Simulation summary

We ran RPBE on Sc$_{4}$AlN$_{5}$ in Immm (remark: doubtful: the gap is so narrow that the bands may be inverted) and found that its average electron effective mass is 0.27 mₑ.

We ran DFT (LDA) on a two-dimensional (2D) nanosheet of In$_{2}$SeS in P$\bar{3}$m1 (number of layers: 2) and found that its average electron effective mass is 0.16 mₑ.

When Y$_{4}$TaSbNb$_{2}$O$_{16}$ in C2 is calculated with DFT-PBEsol, the average electron effective mass is 2.79 mₑ.

When In2PBr in Pmn21 is calculated with PBEsol+D3 (remark: doubtful: the gap is so narrow that the bands may be inverted), the average electron effective mass is 0.29 mₑ.

We ran DFT-PBEsol on Hf$_{2}$GeSi$_{3}$N$_{8}$ in Pm and found that its average electron effective mass is 0.74 mₑ.

When Cs$_{7}$RbPb$_{2}$Cl$_{12}$ in R32 is calculated with DFT-PBE, the average electron effective mass is 1.36 mₑ.

When a two-dimensional (2D) nanosheet of Ge$_{2}$SSe in Pmc2$_{1}$ (number of layers: 3) is calculated with rVV10 (remark: doubtful), the average electron effective mass is 0.35 mₑ.

We ran DFT-PBEsol on MgCdZn$_{2}$O$_{4}$ in Amm2 and found that its average electron effective mass is 0.17 mₑ.

We ran rev-vdW-DF2 on a two-dimensional (2D) nanosheet of BiSbSeTe$_{2}$ in C2/m (number of layers: 2) and found that its average electron effective mass is 0.08 mₑ.

When a two-dimensional (2D) nanosheet of WMoS$_{3}$Se in Cm (number of layers: 2) is calculated with DFT (LDA), the average electron effective mass is 0.80 mₑ.

We ran SCAN on a two-dimensional (2D) nanosheet of Sn$_{2}$GeSe$_{6}$ in C2/m (1 monolayer) and found that its average electron effective mass is 0.33 mₑ.

When a two-dimensional (2D) nanosheet of TiSn$_{2}$S$_{6}$ in C2/m (number of layers: 2) is calculated with DFT (LDA), the average electron effective mass is 0.59 mₑ.

We ran rev-vdW-DF2 on MgCl$_{2}$ in Pmma and found that its average electron effective mass is 0.38 mₑ.

When HfSnSO3 in Cm is calculated with DFT-PBE, the average electron effective mass is 0.34 mₑ.

When Be$_{6}$TeSe$_{5}$ in Cm is calculated with DFT (LDA) (remark: doubtful), the average electron effective mass is 0.34 mₑ.

When SnGeSi$_{4}$O$_{12}$ in C2 is calculated with PBE+D3, the average electron effective mass is 0.62 mₑ.

We ran AM05 on Al$_{4}$As$_{3}$P in P$\bar{4}$3m and found that its average electron effective mass is 0.30 mₑ.

When SnPb$_{5}$O$_{8}$ in P4$_{2}$2$_{1}$2 is calculated with DFT-r2SCAN, the average electron effective mass is 0.39 mₑ.

We ran LAK on Mg$_{6}$SiSnGe in Imm2 (remark: doubtful) and found that its average electron effective mass is 0.22 mₑ.

We ran DFT-PBEsol on La$_{4}$N$_{3}$HF$_{2}$ in Pm and found that its average electron effective mass is 1.07 mₑ.

When AgPS$_{3}$ in C2/m is calculated with DFT-r2SCAN, the average electron effective mass is 1.42 mₑ.

We ran DFT (LDA) on Sc4AlInN6 in C2/m and found that its average electron effective mass is 0.40 mₑ.

We ran PBE+D3 on Al$_{5}$PAs$_{4}$ in R3m and found that its average electron effective mass is 0.33 mₑ.

When WMoTe$_{4}$ in Pmmn is calculated with rev-vdW-DF2 (remark: doubtful), the average electron effective mass is 0.47 mₑ.

When a two-dimensional (2D) nanosheet of ScSb$_{3}$Se$_{2}$Te$_{4}$ in Pm (number of layers: 2) is calculated with PBE+D3(BJ), the average electron effective mass is 0.16 mₑ.

When MoSeTe in Pm is calculated with PBE+D3(BJ) (remark: doubtful), the average electron effective mass is 0.61 mₑ.

When MgZnIn4S8 in F-43m is calculated with PBEsol+D3(BJ), the average electron effective mass is 0.15 mₑ.

We ran DFT-PBE on NaLiTaNbS$_{6}$ in R3 and found that its average electron effective mass is 0.61 mₑ.

When a two-dimensional (2D) nanosheet of W$_{2}$SSe$_{3}$ in C2/m (1 monolayer) is calculated with r2SCAN+D3(BJ), the average electron effective mass is 0.34 mₑ.

We ran PBE+D3(BJ) on a two-dimensional (2D) nanosheet of rhombohedral SbI$_{3}$ in R$\bar{3}$ (number of layers: 2) and found that its average electron effective mass is 0.35 mₑ.

We ran PBEsol+D3(BJ) on Mg$_{3}$ZnSiGeO$_{8}$ in P3m1 and found that its average electron effective mass is 0.36 mₑ.

We ran r2SCAN+D3(BJ) on In$_{3}$GaAlSb$_{5}$ in Pm (remark: doubtful: the gap is so narrow that the bands may be inverted) and found that its average electron effective mass is 0.02 mₑ.